Computed values

formula, symmetry, case, method, result
bixbyite indium oxide, No. 206, "Mg substitutional on In next to the O vacancy (MgIn–VO), net charge +2, electron spin 1/2, host In site with 6 bonds to O averaging 2.19 Å, symmetry close to C1", r²SCAN on HSE06 geometries, sum of In atomic spin populations -0.02 electrons; sum of Mg atomic spin populations -0.01 electrons; sum of O atomic spin populations 1.03 electrons
zinc-blende InP, F-43m, "vacancy of In next to a vacancy of P, charge +1, spin 1/2, about Cs symmetry", HSE06, sum of In atomic spin populations 0.04 electrons; sum of P atomic spin populations 0.96 electrons